Computed values

- tetragonal HfLiON in No. 109, temperature: 300, grain: 20, mass of: Li, mass: 1.0: Boltzmann equation in r2SCAN, with Li's mass set to 1 average lattice thermal conductivity at 300 K for a grain size of 20 nm (BTE, r2SCAN, atomic mass of one element modified) 3.35 W/mK